{"compound": "Li2Cu2TeO6", "space_group": "C2/m", "system": "neutral interstitial xenon (Xe_i), 33-atom cell", "method": "DFT (r2SCAN)", "largest shift of a host atom [Å]": 0.360}
{"compound": "CrMn2Pt", "space_group": "P4/mmm", "system": "neutral interstitial oxygen (O_i), 32-atom cell", "method": "DFT (r2SCAN)", "largest shift of a host atom [Å]": 0.087}
{"compound": "InSeS", "space_group": "P21/c", "system": "neutral O interstitial, 24-atom cell", "method": "DFT (r2SCAN)", "largest shift of a host atom [Å]": 0.456}
{"compound": "HgZn7S8", "space_group": "Cm", "system": "neutral Cu interstitial, 32-atom cell", "method": "DFT (r2SCAN)", "largest shift of a host atom [Å]": 0.819}
{"compound": "SrMg2Pd", "space_group": "Cmcm", "system": "neutral interstitial hydrogen (H_i), 32-atom cell", "method": "DFT (r2SCAN)", "largest shift of a host atom [Å]": 0.098}
{"compound": "Rb2Mn3S4", "space_group": "Ibam", "system": "neutral interstitial oxygen (O_i), 36-atom cell", "method": "DFT (r2SCAN)", "remark": "not the ground state", "largest shift of a host atom [Å]": 0.306}
{"compound": "BaCoSe2O8", "space_group": "R-3", "system": "neutral F interstitial, 36-atom cell", "method": "DFT (r2SCAN)", "largest shift of a host atom [Å]": 0.739}
{"compound": "MgCuPI", "space_group": "Pmm2", "system": "neutral phosphorus on the copper site (P_Cu), 32-atom cell", "method": "DFT (PBEsol)", "largest shift of a host atom [Å]": 0.427}
{"compound": "YGa2Sb", "space_group": "P4/mmm", "system": "neutral H interstitial, 32-atom cell", "method": "DFT (r2SCAN)", "largest shift of a host atom [Å]": 0.316}
{"compound": "Ta3Mo5", "space_group": "I4mm", "system": "neutral molybdenum on the tantalum site (Mo_Ta) (next to 10 Mo and 4 Ta), 32-atom cell", "method": "DFT (r2SCAN)", "largest shift of a host atom [Å]": 0.025}
{"compound": "SnGeSi4N8", "space_group": "I-4", "system": "neutral Si interstitial, 56-atom cell", "method": "hybrid DFT (HSE06)", "largest shift of a host atom [Å]": 0.948}
{"compound": "Pt3Ag", "space_group": "C2/m", "system": "neutral interstitial oxygen (O_i), 36-atom cell", "method": "DFT (r2SCAN)", "largest shift of a host atom [Å]": 0.444}